Computed values

Task: estimate the r2SCAN+rVV10 result for Tl2CdUS4 (space group P2/m).
Answer: U-site μ_spin magnitude (incl. SOC) 1.78 Bohr magnetons and total spin magnetization with SOC 1.90 μB per formula unit

Q: What does DFT-r2SCAN give for cerium yttrium bismuth oxide (CeYBiO2) (space group I4mm, no. 107)?
A: The Ce-site μ_spin magnitude (incl. SOC) is 0.74 Bohr magnetons and the total spin magnetization with SOC is 0.77 μB per formula unit.

Task: estimate the DFT-r2SCAN result for Cs4PaO2(CO3)3 (space group C2/c, no. 15).
Answer: Pa-site μ_spin magnitude (incl. SOC) 0.17 Bohr magnetons and total spin magnetization with SOC 0.86 μB per formula unit

Q: What does DFT-r2SCAN give for lithium protactinium selenide (Li4PaSe4) (space group C2/m, no. 12)?
A: The Pa-site μ_spin magnitude (incl. SOC) is 0.89 Bohr magnetons.

Q: What does DFT-r2SCAN give for cesium lithium mercury fluoride (Cs3LiHg2F9) (space group P-3m1, no. 164)?
A: The Hg-site μ_spin magnitude (incl. SOC) is 0.16 Bohr magnetons and the total spin magnetization with SOC is 0.97 μB per formula unit.

Task: estimate the DFT-r2SCAN result for RbTlNpF6 (space group P-31c).
Answer: Np-site μ_spin magnitude (incl. SOC) 2.45 Bohr magnetons

Task: estimate the r2SCAN+U result for Mn3NpO6F2 (space group C2/m, no. 12).
Answer: Np-site μ_spin magnitude (incl. SOC) 1.18 Bohr magnetons and total spin magnetization with SOC 13.92 μB per formula unit

Task: estimate the DFT-r2SCAN result for HfCrGa5 (space group P4/mmm).
Answer: Cr-site μ_spin magnitude (incl. SOC) 2.60 Bohr magnetons